First-principles data

formula	symmetry	method	ħω_p (intraband, unscreened) [eV]	minimum unscreened plasma energy over polarizations [eV]	lowest bulk plasmon energy [eV]	−Re(ε)/Im(ε) at a wavelength of 633 nm	solar absorptance of an opaque sample [%]	T_lum (film thickness 10 nm) [%]
tetragonal ordered Mg7In0.5Al0.5	P4/mmm	r2SCAN meta-GGA	7.33	7.27	11.30	2.6	11	22